DFT results

Calculations on a Si dangling bond (backed by two Si and one O) with Sb in place of the Si near the interface of SiO2 on Si0.75Ge0.25(001) strained to Si (at a depth of 0.8 Å in the Si0.75Ge0.25 from interface 2) with r²SCAN (remark: one site in one model; shallow levels aren't counted) yield a stable charge from the valence band maximum to the conduction band minimum of Si0.75Ge0.25 of 0.00 e.